Simulation summary

compound & space group & case & method & remark & result \\
\hline
gas-phase proton-transfer reaction SiH2FN(CH3)2 + HF → SiHF2N(CH3)2 + H2 & - & - & ωB97M-V//ωB97X-D3(BJ) & - & reaction enthalpy at 298 K -145.9 kJ/mol; Gibbs energy of reaction at 100 °C and 1 bar -139.2 kJ/mol; Gibbs energy of reaction at 200 °C and 1 bar -137.5 kJ/mol; Gibbs energy of reaction at 300 °C and 1 bar -136.1 kJ/mol; Gibbs energy of reaction at 400 °C and 1 bar -134.7 kJ/mol \\
a-InGaZnO4 slab with a surface OH concentration of 6.9 per nm² & - & reaction O-H* + ZrCl4 → O-ZrCl3* + HCl (first ligand exchange), periodic cell with a 1.16 nm² cross section & rev-vdW-DF2//r2SCAN+rVV10 & r2SCAN+rVV10 missed its lab check on barriers; a higher saddle may lie on the way; one patch of a glass that a learned potential made; other bonds change too & activation barrier (from the adsorbed state) 1.28 eV; transition-state energy (relative to the separated reactants) -1.33 eV; reverse barrier (from the adsorbed products) 0.10 eV; overall barrier (largest rise from any state to a later one, desorption included) 1.49 eV \\
niobium subnitride (Nb2N) & P-31m & interstitial C (C_i) diffusion, in its equilibrium configuration C kicks out a host N atom and occupies its site & DFT (r2SCAN) & not checked against measurements; the lowest interstitial has a host atom off its site, which may take a high barrier to reach; in the undisturbed crystal it would dissolve less, bind to vacancies more strongly and perhaps move faster; reaching this path from the most stable site may cost more & migration barrier for diffusion within the (001) plane (without zero-point energy) 3.09 eV; migration barrier for diffusion within the (001) plane (with zero-point energy) 3.06 eV \\
a-In-Zn-O (cation ratio In:Zn = 5:1) & - & O atom (of a hydroxyl; neighbours In at 2.24 Å (which has 6 O), In at 2.30 Å (6 O), In at 2.32 Å (5 O); H at 0.973 Å; 0.97 Å from the defect) at interstitial H (charge -1; as a hydroxyl; nearest metals In at 2.6 Å, In at 3.0 Å, In at 3.0 Å, In at 3.3 Å and In at 3.3 Å) & HSE06 ΔSCF on r2SCAN geometries & a learned potential made the glass; the structure isn't a minimum in HSE06; it may ionize in a larger cell; metals trap two of the electrons, and in HSE06 such forms are almost never as stable as charge +1; includes a lasting rearrangement of the glass; without the cell's charged background, about 0.2 eV higher per unit of positive charge & core-level O 1s binding-energy shift (relative to its element's mean in the defect-free film) 1.88 eV \\
adlayer of Cp on Al/Cu-terminated η2-CuAl(001) (axes b < c < a) & - & simulation cell of 1.23 nm² in the surface plane & r2SCAN+rVV10//rev-vdW-DF2 & not checked against measurements & mean formation energy per adsorbate (0.8 per nm², against CH4(g) and H2(g)) 5.51 eV; mean formation energy per adsorbate (1.6 per nm², against CH4(g) and H2(g)) 5.59 eV; mean formation energy per adsorbate (2.4 per nm², against CH4(g) and H2(g)) 5.61 eV; mean formation energy per adsorbate (3.2 per nm², against CH4(g) and H2(g)) 5.76 eV; mean formation energy per adsorbate (4.1 per nm², against CH4(g) and H2(g)) 6.08 eV; mean formation energy per adsorbate (4.9 per nm², against CH4(g) and H2(g)) 6.34 eV \\
the reaction HCOOH* → COOH* + H* on Ru(0001) precovered with 2.9 PF3 per nm² & - & 1.02 nm² cell & RPBE//rev-vdW-DF2 & not checked against measurements & reaction energy (each species adsorbed separately) -0.40 eV \\
GaN with 4.17% of anion sites occupied by As, in the layered hexagonal form held flat & - & no external stress, supercell composition Ga48N46As2 & DFT (LDA) & not checked against measurements & lattice constant a 3.301 Å; lattice constant c 4.808 Å \\
monoclinic gallia & - & Mo incorporated on the Ga sublattice, charge +1, spin 1, on the Ga site with 6 O at a mean 2.00 Å, about C1 symmetry, nucleus: Mo with 6 O at 1.94 to 2.11 Å, part of the defect and with the most spin & DD-PBE0 on HSE06 geometries & transition-metal guests' couplings missed their lab check; the orbital term is left out, and may be large & isotropic ⁹⁵Mo hyperfine coupling a 88.8 MHz; axial ⁹⁵Mo hyperfine coupling b (A∥ = a + 2b) -16.7 MHz \\
orthorhombic Pca2₁ ZrO2 & - & (101) film at +2% in-plane biaxial strain, single-domain switching, cross-plane oxygen motion through Pbcm & HSE06 on r2SCAN+rVV10 geometries & not checked against measurements & switching barrier 196.8 meV per formula unit \\
hexagonal 2H-MoS2 (P63/mmc) with Mo sites 3.12% occupied by V (5.8×10²⁰ dopants/cm³) & - & layered bulk crystal, periodic neutral dopants, pristine r2SCAN+rVV10 cell, no SOC & HSE06 on r2SCAN+rVV10 geometries & this method missed its lab check & optical effective mass of the holes 0.772 m_e; unscreened plasma energy 1.01 eV \\
V_O + N near the interface of a-Al2O3 on bixbyite In2O3(001) & - & at a depth of 4.7 Å from interface 1 in bixbyite In2O3 & hybrid DFT (HSE06) & one site in one model; shallow levels aren't counted; the defect moves or rebonds away from this site; includes a wider rearrangement of the stack; a more oxidized form may be more stable & stable charge with the Fermi level at the VBM of bixbyite In2O3 4 e \\
amorphous In2O3 & - & O atom (bonded to 3 In; 3.83 Å from the defect) at interstitial H (charge -1; as H on metal; nearest metals In at 1.9 Å, In at 2.0 Å, In at 2.9 Å, In at 3.3 Å and In at 3.4 Å) & LAK on r2SCAN geometries & such values missed their lab check; a learned potential made the glass; the structure isn't a minimum in HSE06; usually not the lowest form at this charge & quadrupole coupling C_Q of ¹⁷O 3.21 MHz \\
cubic scandium(III) oxide & Ia-3 & Mg incorporated on the Sc sublattice adjacent to interstitial H, minimum-energy configuration at every charge state & hybrid DFT (HSE06) & not checked against measurements & lowest principal value of the elastic dipole (positive if it expands the crystal) (charge 0) -2.9 eV; middle principal value of the elastic dipole (positive if it expands the crystal) (charge 0) 0.5 eV; highest principal value of the elastic dipole (positive if it expands the crystal) (charge 0) 2.6 eV \\
pristine Si(100) in the p(2×2) buckled-dimer reconstruction after an uptake of 6.8 HBr nm⁻² & - & recoil ejection of SiBr3(SiH) from the surface, 1.18 nm² cell, 0 K, one simulation of a 7.341 eV kick along the outward normal to the whole SiBr3(SiH) unit, which is anchored by 2 Si-Si bonds and whose Si sits 3.10 Å below the top atom & r2SCAN molecular dynamics & - & kinetic energy of the SiBr3(SiH) along the normal (at 24.99 fs) 6.50 eV; kinetic energy of the SiBr3(SiH) along the normal (at 49.19 fs) 5.20 eV; kinetic energy of the SiBr3(SiH) along the normal (at 79.99 fs) 3.69 eV; kinetic energy of the SiBr3(SiH) along the normal (at 115.19 fs) 2.13 eV; kinetic energy of the SiBr3(SiH) along the normal (at 172.39 fs) 0.57 eV; kinetic energy of the SiBr3(SiH) along the normal (at 293.39 fs) 0.18 eV \\
boron-doped amorphous silica (4 B per 15 Si, Si30B8O72 supercell) & - & reaction Si-O + NH3 → Si-NH2 + H-O of one molecule with one Si-O bond, for one representative 1.61 Å Si–O bond, attacked Si coordinated by 4 O, leaving O by 2 Si, Si–O–Si angle 153° & r2SCAN+rVV10 & the glass is a bond-switching model; other bonds change too & zero-point correction to the energy of the molecule beside the bond before it reacts (relative to the free gas and the empty glass) 0.16 eV \\
reaction SiCl* → Cl* + Si* on Ru/Si-terminated CsCl-type RuSi(110) precovered with 14.4 Si per nm² & - & simulation cell of 0.97 nm² in the surface plane & r2SCAN+rVV10//rev-vdW-DF2 & the same calculation in rev-vdW-DF2 missed its lab check on clean surfaces' barriers; the surface itself rearranges; an adsorbed state may be short-lived; the barrier may be too high, as the path starts above the reactants' lowest state; the saddle has no imaginary mode on a rigid slab & activation barrier from the adsorbed reactant 1.32 eV; reverse activation barrier from the separately adsorbed products 1.09 eV \\